Computed values

Within MS2, HgZnSiS4 [I-4] is found to have a directionally averaged hole effective mass (harmonic mean) of 0.823 m_e. HfZrSi4N8 [Pm] was studied in r2SCAN+rVV10 (remark: doubtful), where its directionally averaged hole effective mass (harmonic mean) equals 1.897 m_e. InAuP2O6 [C2] was studied in PBE+D3(BJ) (remark: doubtful), where its directionally averaged hole effective mass (harmonic mean) equals 1.651 m_e. Al4Br7 [R-3m] was studied in r²SCAN, where its directionally averaged hole effective mass (harmonic mean) equals 2.646 m_e. CdZn3Se2Te2 [Pm] was studied in GGA-PBEsol (remark: doubtful), where its directionally averaged hole effective mass (harmonic mean) equals 0.461 m_e. Within GGA-PBE, yavapaiite-type BaSnP2O8 (uniaxial [010] strain of -4.5%) (remark: doubtful) is found to have a directionally averaged hole effective mass (harmonic mean) of 1.963 m_e. SrC2N2Se2 [C2/c] (-1.2% uniaxial strain along [001]) was studied in GGA-PBEsol (remark: doubtful), where its directionally averaged hole effective mass (harmonic mean) equals 2.101 m_e. Within PBE+D4, As2SeTe2 [R3m] (remark: doubtful: the gap is so narrow that the bands may be inverted) is found to have a directionally averaged hole effective mass (harmonic mean) of 0.033 m_e. Within r²SCAN, TlPbI3 [Cmcm] ([001]–[100] shear strain: +4.5%) (remark: doubtful) is found to have a directionally averaged hole effective mass (harmonic mean) of 0.765 m_e. BaSrZrPbO6 [F-43m] was studied in GGA-PBEsol (remark: doubtful), where its directionally averaged hole effective mass (harmonic mean) equals 1.243 m_e. Within GGA-PBE, ScGaO3 [R3c] (-1% uniaxial strain along [0001]) (remark: doubtful) is found to have a directionally averaged hole effective mass (harmonic mean) of 2.015 m_e. HgZnGa4S8 [C2] (P = 3 GPa) was studied in revPBE, where its directionally averaged hole effective mass (harmonic mean) equals 0.450 m_e.